DFT results

Task: estimate the r²SCAN result for Ni8Ir2Ga (C2/m).
Answer: magnetic moment per atom 0.5 μ_B/atom

Q: What does r²SCAN give for Sc8MnGa2 (Immm)?
A: The magnetic moment per atom is 0.0 μ_B/atom.

Q: What does r²SCAN give for CrAs3 (Im-3)?
A: The magnetic moment per atom is 0.7 μ_B/atom.

Task: estimate the r²SCAN result for Na2SbF6 (P42/mnm).
Answer: magnetic moment per atom 0.0 μ_B/atom

Task: estimate the r²SCAN result for NiRhPt2 (Cmmm).
Answer: magnetic moment per atom 0.4 μ_B/atom

Task: estimate the r²SCAN result for FeBe4Al (F-43m).
Answer: magnetic moment per atom 0.0 μ_B/atom

Task: estimate the r2SCAN+U result for K11Mn4O16 (I-42m).
Answer: magnetic moment per atom 0.2 μ_B/atom

Q: What does r2SCAN+U give for Cu2Co(AsO4)2 (P-1)?
A: The magnetic moment per atom is 0.0 μ_B/atom.

Task: estimate the r2SCAN+rVV10 result for Tl4Ce3InS8 (R-3m).
Answer: magnetic moment per atom 0.1 μ_B/atom

Task: estimate the r2SCAN+rVV10 result for K3Ce2PaSe6 (C2/m).
Answer: magnetic moment per atom 0.3 μ_B/atom

Q: What does r²SCAN give for Ni4Cu4Ga (I4/mmm)?
A: The magnetic moment per atom is 0.0 μ_B/atom.

Task: estimate the r²SCAN result for Rb2(AsF6)F2 (C2/m).
Answer: magnetic moment per atom 0.1 μ_B/atom

Q: What does r²SCAN give for ScTaSbO6 (P42nm)?
A: The magnetic moment per atom is 0.0 μ_B/atom.

Task: estimate the r2SCAN+U result for Cr4Zr3NbF24 (Pm).
Answer: magnetic moment per atom 0.0 μ_B/atom

Task: estimate the r²SCAN result for ScTi2Co9 (R-3m).
Answer: magnetic moment per atom 0.9 μ_B/atom

Q: What does r²SCAN give for TiV2Al (F-43m)?
A: The magnetic moment per atom is 0.0 μ_B/atom.